{"compound": "Pb3Hf2TiO9", "space_group": "P4/mmm", "method": "PBE", "calculated band gap [eV]": 1.7}
{"compound": "SrPbTi2O6", "space_group": "I-42m", "method": "vdW-DF-cx", "calculated band gap [eV]": 1.9, "experiment": "Pb0.5Sr0.5TiO3 (alloy): optical gap 3.55 eV (film)"}